Crystal	Space group	System	Method	Remark	Result
SrHfO₃ perovskite (2 Ta_Hf + 1 Sr vacancy per 8 f.u.)	-	lowest arrangement found, stress-free, space group P1, pseudocubic axes a ≤ b ≤ c	PBEsol on r2SCAN+rVV10 geometries	this method missed its lab check	high-frequency dielectric constant along a 4.54; ion-clamped dielectric constant along b 4.53; c-axis electronic dielectric constant 4.59
gaseous MoCp2Br2	-	name: dibromobis(cyclopentadienyl)molybdenum	ωB97X-D3(BJ)	-	E_ZPE 4.771 eV
bond-breaking step MoO₂Br₂* → MoO₂Br* + Br* on oxygen-precovered molybdenum (110), 10.7 O nm⁻²	-	1.12 nm² cell	harmonic transition-state theory on RPBE//rev-vdW-DF2	the layer rearranges into a higher form than its reference, and a lower one may exist; the layer has a lower arrangement that the search missed; the barrier may be too high, as the path starts above the reactants' lowest state	log10 kb (s⁻¹ per site, unit coverages) at 300 °C 1.4
otherwise H-covered Si(001)-2×1	-	band of the Si-H stretch of SiH bonded to B and two Si (one mode per cell) at the reacting site after the step BH3(g) → BH2* + H* (at the two atoms of one dimer (bare Si and bare Ge)), 2.4 nm² cell	PBEsol	the product may have lower forms	vibrational frequency in the harmonic approximation 2047 cm^-1
aluminum (Al)	-	(111) top surface, current in that plane and perpendicular to [10-1], single crystal with fully diffuse surfaces	r2SCAN + a Boltzmann size-effect model	not checked against measurements	resistivity of a 5 nm wide square wire at 295 K 12.2 μΩ cm; resistivity of a 10 nm wide square wire at 295 K 7.17 μΩ cm; resistivity of a 20 nm wide square wire at 295 K 4.63 μΩ cm
gas-phase dissociative electron attachment e⁻ + c-C3F6O → C2F3O (SMILES F[C]1OC1(F)F) + CF3⁻	-	parent molecule: hexafluoropropylene oxide	B2GP-PLYP-D3(BJ)//ωB97X-D3(BJ)	not checked against measurements	0 K thermochemical limit for the reaction 2.42 eV
fcc-Cu(111)/hcp-Ru(0001) heterointerface	-	listed from the bottom up, coherent, strained by up to 3.5%, close-packed rows parallel	LAK + Landauer transport	the same calculation in r2SCAN missed its lab check; an idealized interface	RA product 1.12 fΩ m²; average probability that an electron coming from the lower Cu is reflected 51.3 %; R̄ (incident from top Ru) 69.1 %; areal Landauer conductance 0.5395 ×10¹⁵ S/m²
Mg at the coincidence interface of Mo(110) with Ti-terminated TiN(111)	-	substituting on the most open Mo site, one solute atom per 0.98 nm², matched at 14:13 surface cells, rotated by 0.8°, TiN strained by 0.2% and -2.7%	r2SCAN	not checked against measurements; an idealized interface, with no sites tried inside the TiN	energy of the segregated solute minus that of the solute on a substitutional site in bulk Mo 0.09 eV
ZnO (P63mc) at a doping level of 2.6×10²¹ cm⁻³ (6.25% substitution of O by Br)	-	periodic array of neutral dopants, at the undoped r2SCAN lattice, no spin-orbit coupling	HSE06 on r2SCAN geometries	this method missed its lab check	calculated bandgap shift upon doping, measured between the host-like band edges -0.253 eV
V_O in a-Ga-Zn-O (Ga:Zn = 1:1)	-	162-atom sample no. 4	HISS	a learned potential made the glass; not checked against measurements; corrected for the glass's own relaxation	long-range diffusion barrier relative to the most stable site, q = +2 2.27 eV
SiMe2(NMe2)2 adsorbed on bare NiAl(110)	-	coverage 1.08 per nm², intact	r2SCAN+rVV10	-	adsorbate charge state from Bader charge analysis (net charge, electron gain negative) -0.22 e; change in work function on adsorption (ΔΦ) -2.08 eV
a 3-atom Ni cluster on bare α-Al2O3(0001)	-	lowest form found, unreacted with the surface	rev-vdW-DF2	the same calculation in r2SCAN+rVV10 missed its lab check; the flat form isn't level	Eb/n relative to isolated adatoms (positive = attractive) 1.17 eV; binding energy of one atom to the rest of the adsorbed cluster, relative to an isolated adatom (positive if bound) 1.55 eV; ΔE per atom relative to bulk metal 1.94 eV
amorphous SiO₂ with an OH coverage of 4.1 nm⁻²	-	etch step (*O)3Si(OH) + HF(g) + HF(g) → (*O)3SiF + HF(g) + H2O(g) (HF replacing OH, with a second HF as the proton's relay), at a site where one Si atom starts bonded to O at 1.60, O at 1.63, O at 1.64, O at 1.64 Å, 1.45 nm² cell	transition-state theory on HSE06-D3(BJ)//r2SCAN+rVV10	r2SCAN+rVV10 missed its lab check on barriers; one patch of a glass that a learned potential made; one site of one small amorphous model; the products lie above the transition state; the surface is metastable, as it has a lower form	log10 of the first-order rate constant in s⁻¹ for reaction of the adsorbed reactant at 25 °C -1.6; log10 of the first-order rate constant in s⁻¹ for reaction of the adsorbed reactant at 250 °C 3.8; log10 of the first-order rate constant in s⁻¹ for reaction of the adsorbed reactant at 600 °C 6.7
indium- and tungsten-doped TiO₂ anatase (2 In and 1 W in place of titanium in 8 formula units)	-	lowest arrangement found, stress-free, space group P1	r2SCAN+rVV10	not checked against measurements	ECN of In 5.9; maximum deviation of indium from its ideal crystallographic position 0.08 Å; mean tungsten–ligand distance 1.901 Å; shortest W–X bond (X = any bonded atom) 1.852 Å; ECN of W 5.8; maximum deviation of tungsten from its ideal crystallographic position 0.09 Å
Ru(0001) with one hcp-bound O atom per four top-layer Ru atoms (2×2 periodicity)	-	Cl atom (bonded to Si, and to Ru of the surface) of intact adsorbed SiCl4, coverage 0.99 per nm²	RPBE ΔSCF on r2SCAN+rVV10 geometries	not checked against measurements; at best metastable, as a reacted form is lower	chemical shift of the chlorine 2p3/2 binding energy relative to chlorine bonded to silicon in SiCl₄ vapour, corrected by adding the work function of the adsorbate-free surface -1.39 eV
amorphous In-Ga-Zn oxide (In:Ga:Zn = 1:3:2)	-	Zn atom (bonded to 4 O; 3.38 Å from the defect) at interstitial H (charge -1; as H on metal; nearest metals Ga at 1.6 Å, Ga at 2.5 Å, Zn at 2.8 Å, Zn at 2.9 Å and Zn at 3.4 Å)	r2SCAN	not checked against measurements; a learned potential made the glass; usually not the lowest form at this charge; includes a lasting rearrangement of the glass; without the cell's charged background, about 0.2 eV higher per unit of positive charge; with the core hole its sign may differ	initial-state Zn 1s core-level shift (CLS) from the mean Zn binding energy in the defect-free film -0.04 eV; initial-state zinc 1s core-electron binding energy minus that of the same atom without the defect 0.04 eV
the reaction Al(N(CH3)2)2Br* → Al(N(CH3)2)2* + Br* on Al/Sc-terminated Al3Sc(111)	-	-	harmonic transition-state theory on rev-vdW-DF2	this method missed its lab check on barriers	log10 of the forward rate constant in s⁻¹ at 200 °C 11.4; log10 of the forward rate constant in s⁻¹ at 300 °C 11.9; log10 of the forward rate constant in s⁻¹ at 400 °C 12.2; log10 kb (s⁻¹ per site, unit coverages) at 300 °C 9.3; log10 of the reactive uptake coefficient per gas-surface collision at T = 300 °C 0.0
one Ne atom on free-standing monolayer h-BN with a divacancy	-	at the transition state for passing through	r2SCAN+rVV10	bonds of the sheet break open	highest harmonic wavenumber of the guest with the sheet frozen 270 cm^-1; ω_harm of the guest (2nd highest mode, fixed sheet) 254 cm^-1; imaginary frequency along the reaction coordinate with the sheet fixed 114 cm^-1
amorphous Si₃N₄ with surface densities of 4.3 NH₂ and 4.3 NH per nm²	-	reaction N-H* + MoO2Cl2 → N-MoO2Cl* + HCl at a full inhibitor layer of 1,2,4-triazole (bound by triazole + NH2* → C2H2N3* + NH3; 3.4 per nm²), 1.16 nm² cell, gas at 10 Pa	transition-state theory on ωB97M-V//r2SCAN+rVV10	not checked against measurements; its edge-sharing tetrahedra may be unusually reactive; one patch of a glass that a learned potential made; the slab has a lower form; with estimated vibrations	kB T² d ln k/dT for the reaction from the adsorbed state at 400 °C 1.81 eV; log10 of the surface reaction rate constant relative to the adsorbed state, k in s⁻¹, T = 400 °C -0.4; log10 of the reactive sticking coefficient at 400 °C -8.4
an O vacancy with added H near the interface of amorphous HfO2 on amorphous InGa3Zn2O8	-	2.5 Å into the amorphous InGa3Zn2O8 from interface 1	HSE06	one site in one model; shallow levels aren't counted; the passivant doesn't stay bonded at the defect; includes a wider rearrangement of the stack	stable charge state q for any EF in the a-InGa₃Zn₂O₈ gap 3 e
low-density amorphous InGaZnO₄ (4.75 g/cm³)	-	Ga atom (neighbours O at 1.82, 1.85, 1.88 and 1.96 Å; nearest metal In at 2.94 Å; 2.52 Å from the defect) at interstitial H (charge +1; as a hydroxyl; nearest metals Zn at 2.4 Å, Ga at 2.5 Å, Ga at 2.6 Å, In at 2.8 Å and In at 3.0 Å)	LAK ΔSCF on r2SCAN geometries	not checked against measurements; a learned potential made the glass; includes a lasting rearrangement of the glass; without the cell's charged background, about 0.2 eV higher per unit of positive charge	Ga 2p core-level shift (CLS) from the mean Ga binding energy in the pristine film 1.01 eV
reaction Rh(cod)* → Rh(cyclo[CH2CH2CHCHCH2CHCHCH])* + H* on Rh(111)	-	cod: 1,5-cyclooctadiene	r2SCAN+rVV10//rev-vdW-DF2	the same calculation in rev-vdW-DF2 missed its lab check; the slab's lower magnetic state isn't used	ETS − EIS, with the adsorbed reactant as initial state 0.90 eV
amorphous In-Ga oxide (In:Ga = 1:1)	-	In atom (bonded to 5 O; to 6 O without the defect; 2.76 Å from the defect) at an O vacancy holding one H (charge +1; as H on metal; the missing O was bonded to 2 In and 1 Ga; nearest metals Ga at 1.7 Å, In at 2.1 Å, In at 2.8 Å, Ga at 3.1 Å and Ga at 3.2 Å)	r2SCAN	such values missed their lab check, which had only other elements; a learned potential made the glass	¹¹⁵In NMR quadrupolar coupling parameter C_Q 326 MHz; EFG asymmetry parameter η 0.39
Y-substituted polar orthorhombic Hf₀.₅Zr₀.₅O₂ with Y on 6.25% of cation sites and 1.56% of the O sites vacant to compensate it	-	(111) film at -2% biaxial strain, one quasi-random Hf15Zr15Y2O63 cell, single domain, axis 1 the long one and 3 along the polarization as counted from fluorite	LDA	not checked against measurements	piezoelectric constant e33 -2.03 C/m2; piezoelectric constant e31 -0.50 C/m2; piezoelectric constant e32 -1.64 C/m2; piezoelectric constant e15 0.00 C/m2; piezoelectric constant e24 0.82 C/m2
amorphous Ga-Zn oxide (Ga:Zn = 1:2)	-	O atom (neighbours Ga at 1.87 Å (which has 4 O), Zn at 1.97 Å (4 O), Zn at 2.00 Å (4 O), Zn at 2.17 Å (4 O)), defect-free, quenched sample 1	LAK ΔSCF on r2SCAN geometries	not checked against measurements; a learned potential made the glass	O 1s core-level shift (CLS) from the mean O binding energy in the pristine film 0.55 eV
isolated neutral Al–Pd diatomic system	-	lowest electronic state found	scalar-relativistic r2SCAN	-	highest occupied one-electron energy level at an internuclear separation of 0.5 Å -6.04 eV; highest occupied one-electron energy level at an internuclear separation of 0.6 Å -5.54 eV; highest occupied one-electron energy level at an internuclear separation of 0.7 Å -5.06 eV; highest occupied one-electron energy level at an internuclear separation of 0.8 Å -5.30 eV; highest occupied one-electron energy level at an internuclear separation of 0.9 Å -4.74 eV; highest occupied one-electron energy level at an internuclear separation of 1 Å -3.72 eV
wurtzite Al0.67Sc0.33N with Si on 6.25% of the cation sites and compensating vacancies on 2.08% of the cation sites	-	stress-free, one quasi-random Al28Sc16Si3N48 cell, uniform polarization reversal through the layered hexagonal structure	r2SCAN+rVV10	this method missed its lab check; real films switch at far lower fields	intrinsic Ec from the steepest slope of the path (forward) 14.4 MV/cm; intrinsic coercive field from the maximum slope of the switching path, backward 17.3 MV/cm
the aqueous equilibrium [Ge(OH)6]²⁻ + C6H6O2 ⇌ [Ge(C6H4O2)(OH)4]²⁻ + 2 H2O	-	ligand, in any protonation state: catecholate	r2SCAN-D4/SMD//B3LYP-D4 with 12 explicit outer waters	not checked against measurements, and ωB97M-V/SMD's mean absolute error on binding constants is 1.8 log units	logarithmic equilibrium constant log K at 25 °C 10.1
LuIr3B2	P6/mmm	-	TASK	not checked against measurements; the lattice has imaginary phonons at 295 K in one or more functionals	specific Sharvin conductance, (0001) plane 0.695 ×10¹⁵ S/m²; specific Sharvin conductance, (101̄0) plane 0.341 ×10¹⁵ S/m²; specific Sharvin conductance, (112̄0) plane 0.343 ×10¹⁵ S/m²; specific Sharvin conductance, (101̄1) plane 0.631 ×10¹⁵ S/m²; ⟨G/A⟩ in the ballistic limit, averaged over all plane normals 0.495 ×10¹⁵ S/m²
the gas-phase dissociation c-C4F8O → C4F7O (SMILES F[C]1OC(F)(F)C(F)(F)C1(F)F) + F	-	parent molecule: octafluorotetrahydrofuran	PBE0-D3(BJ)//ωB97X-D3(BJ)	not checked against measurements	dissociation energy at 0 K 5.01 eV
V_Ru at the Si-terminated (111) surface of CsCl-type RuSi	-	ideal cut, lowest-energy termination	r2SCAN	not checked against measurements; this ideal face wouldn't be stable in equilibrium	effective formation energy at 300 °C relative to the stoichiometric bulk crystal 0.49 eV
amorphous gallium zinc oxide with an atomic Ga:Zn ratio of 5:1	-	Ga atom (with a share of the trapped electrons; neighbours O at 1.88, 1.91 and 2.01 Å; nearest metal Ga at 2.64 Å; 1.57 Å from the defect) at an O vacancy (charge 0; the missing O was bonded to 3 Ga; nearest metals Ga at 1.6 Å, Ga at 1.6 Å, Ga at 2.3 Å, Ga at 3.3 Å and Ga at 3.7 Å)	r2SCAN	a learned potential made the glass	excess s-electron population in the atomic sphere over that of the same atom in the absence of the defect 0.10